First-principles data

When ordered Ge0.5Si0.5CrSe3 (R3, #146) is calculated with DFT (LDA), the maximum site-projected spin moment is 3.274 μ_B.